crystal  system  method  remark  quadrupole coupling eQVzz/h of ⁷⁵As [MHz]  field-gradient asymmetry η
GaAs  Os on the Ga site (OsGa), charge 0, spin 1/2, about C3v symmetry, nucleus: As with 4 Ga at 2.45 Å, 6.12 Å from the atom with the most spin, mean of 3 alike  HSE06  sensitive to the k-mesh; rough, as it's sensitive to the k-mesh  6.72  0.15